Q: What does DFT-r2SCAN give for tetragonal CoCuAl in I4mm (-1.5% [100] uniaxial strain)?
A: The calculated band gap is 0.0 eV.